Calculated properties

Zn on a lattice site (Zn_{Rh}) in fcc rhodium was studied in DFT-PBEsol (remark: this method missed its lab check), where its principal value of the isotropic elastic dipole tensor, P (positive = expansive) equals -0.3 eV.
Within DFT-r2SCAN, Mg on Al's site in B2 RuAl (Pm-3m) (remark: not checked against measurements) is found to have a principal value of the isotropic elastic dipole tensor, P (positive = expansive) of 4.0 eV.
Within DFT-PBEsol, Pt on a lattice site (Pt_{Mo}) in body-centered cubic molybdenum (remark: this method missed its lab check) is found to have a principal value of the isotropic elastic dipole tensor, P (positive = expansive) of -0.5 eV.
Within RPBE, B at the N position (B_{N}) in rock-salt zirconium nitride (remark: not checked against measurements) is found to have a principal value of the isotropic elastic dipole tensor, P (positive = expansive) of 7.2 eV.
Cu in an interstitial position (Cuᵢ) in zinc-blende gallium phosphide (F4̄3m, #216) (in the lowest form on its migration path) was studied in DFT-r2SCAN (remark: not checked against measurements), where its isotropic elastic dipole in charge state +1 with the Fermi level at the VBM (positive for lattice expansion) equals 4.9 eV.
Within DFT-r2SCAN, Sb on a lattice site (Sb_{Al}) in α-aluminum (remark: the same calculation in PBEsol missed its lab check) is found to have a principal value of the isotropic elastic dipole tensor, P (positive = expansive) of 6.9 eV.
Within RPBE, Fe on Ni's site in NiSi2 (Fm-3m) (remark: not checked against measurements) is found to have a principal value of the isotropic elastic dipole tensor, P (positive = expansive) of -4.5 eV.
Re on a lattice site (Re_{C}) in cubic diamond (carbon) (in its lowest form at each charge) was studied in DFT-r2SCAN, where its isotropic elastic dipole in charge state -1 with the Fermi level at the VBM (positive for lattice expansion) equals 42.2 eV.
A vacancy of Ta in rock-salt TaC (Fm-3m) was studied in DFT-r2SCAN (remark: not checked against measurements), where its principal value of the isotropic elastic dipole tensor, P (positive = expansive) equals -5.2 eV.
Within DFT-r2SCAN, F in an interstitial position (Fᵢ) in face-centered cubic silver (in the lowest form on its migration path) (remark: the same calculation in PBEsol missed its lab check) is found to have a principal value of the isotropic elastic dipole tensor, P (positive = expansive) of 11.4 eV.
Fe on Al's site in B2 NiAl (Pm-3m) was studied in DFT-r2SCAN (remark: not checked against measurements), where its principal value of the isotropic elastic dipole tensor, P (positive = expansive) equals -0.6 eV.
Within DD-r²SCAN, Re on Si's site in diamond cubic Si (Fd-3m) (in its lowest form at each charge) is found to have an isotropic elastic dipole in charge state +1 with the Fermi level at the VBM (positive for lattice expansion) of 2.1 eV.